[PBEsol] HfSiC₂ [P3m1, No. 156], Ga_{Si} center (site 1 of 2), site fraction 1/18: substitution energy = 1.83 eV
[r²SCAN] Pb₄SSe₂Te [Pmmm, No. 47], As_{S} center, site fraction 1/4 (remark: doubtful): substitution energy = 1.63 eV
[PBEsol] ordered Ge₁.₅Si₁.₅N₄ [P6̄, No. 174], Ga_{Ge} center, site fraction 1/6: substitution energy = 0.95 eV
[r²SCAN] La₂Mg₁₇ [R3̄m, No. 166], Ba_{La} center, site fraction 1/4: substitution energy = 0.27 eV
[PBEsol] ordered Cd₀.₂₅Hg₀.₇₅Te [P4̄3m, No. 215], Ga_{Cd} center, site fraction 1/4 (remark: doubtful): substitution energy = 0.41 eV
[PBEsol] ordered Ta₀.₅Nb₀.₅Co₂ [F4̄3m, No. 216], Fe_{Co} center, site fraction 1/16: substitution energy = 0.01 eV
[PBEsol] PtCuAl2 [P4mm], Au substituting for Pt, 1 in 8: substitution energy = 0.96 eV
[PET-MAD-S 1.6 (machine-learned potential)] HfTaC2 [R-3m], F substituting for C, 1 in 14: substitution energy = -2.28 eV